We ran PBEsol ΔSCF on r2SCAN+rVV10 geometries on an I atom (bonded to Hf; one of 3 alike) of intact adsorbed HfI4 on OH-terminated amorphous Al2O3 (7.2 OH nm⁻²) (coverage 0.90 per nm²) (remark: its lab check passed, but had no case like this; one small patch, and a learned potential made the glass; the surface is metastable, as it has a lower form; a bond of the surface opens) and found that its I 3d5/2 binding energy (referenced to the vacuum level of the adsorbate-free surface, calibrated to one measured line) is 623.42 eV.

When an I atom (bonded to Hf) of intact adsorbed HfI4 on Ir(111) with a quarter monolayer of O adsorbed at fcc hollows in a (2×2) pattern (coverage 0.98 per nm²) is calculated with RPBE ΔSCF on r2SCAN+rVV10 geometries (remark: its lab check passed, but had no case like this; partly dissociated, with a bond stretched by over 18%; at best metastable, as a reacted form is lower; a bond of the surface opens), the I 3d5/2 XPS peak position on a Fermi-referenced binding-energy scale calibrated with one measured line is 618.81 eV.

When an I atom (in a molecule with no bond to the surface; bonded to C; accepting 2 H bonds from O) of intact adsorbed EtI on OH-terminated amorphous SiO2 (4.1 OH nm⁻²) (coverage 0.69 per nm²) is calculated with PBEsol ΔSCF on r2SCAN+rVV10 geometries (remark: its lab check passed, but had no case like this; one small patch, and a learned potential made the glass; the surface is metastable, as it has a lower form), the I 3d5/2 binding energy (referenced to the vacuum level of the adsorbate-free surface, calibrated to one measured line) is 626.15 eV.

We ran HSE06 ΔSCF on r2SCAN+rVV10 geometries on an I atom (in I3Ti; bonded to Ti) of reacted TiI4 (split into I3Ti (on Si) and I (on Si)) on Si(100)-p(2×2) (clean, buckled dimers) (coverage 0.85 per nm²) (remark: its lab check passed, but had no case like this; other products may be lower; less sure, as electrons probably drifted into a level that the hole pulls down) and found that its I 3d5/2 binding energy (referenced to the vacuum level of the adsorbate-free surface, calibrated to one measured line) is 624.63 eV.

When an I atom (bonded to 3 Ru of the surface; one of 4 alike) of reacted SiI4 (split into Si (on Ru) and 4 × I (on Ru)) on pristine ruthenium (0001) substrate (coverage 0.99 per nm²) is calculated with r2SCAN ΔSCF on r2SCAN+rVV10 geometries (remark: its lab check passed, but had no case like this; other products may be lower), the I 3d5/2 XPS peak position on a Fermi-referenced binding-energy scale calibrated with one measured line is 619.87 eV.